DFT results

When PbSbO2I (Cmcm) is calculated with r²SCAN+rVV10, the heat of formation is -1.26 eV/atom. When (H3O)PbI3 (R3) is calculated with HSE06, the computed minimum direct band gap is 3.68 eV. When PdSiSe (P213) is calculated with r²SCAN+rVV10, the magnetic moment per atom is 0.00 μB/atom. When CaEr2Hg6 (R-3m) is calculated with r²SCAN (remark: 4f moments left out), the magnetic moment per atom is 0.00 μB/atom.